Q: What does r2SCAN+rVV10 give for Sr2C2At (C2/c)?
A: The nearest-neighbour C–C distance is 1.28 Å, the nearest-neighbour bond length d(Sr–C) is 2.60 Å and the nearest-neighbour bond length d(Sr–At) is 3.49 Å.